First-principles data

crystal & space group & case & theory & result \\
\hline
Be2AsN3 & Cmc21 & - & DFT (PBEsol) & volume per atom 8.6 Å3/atom \\
Ir4Co & I4/m & (110) surface, 12.6 Å film & SCAN+rVV10 & computed E$_g$ 0.00 eV \\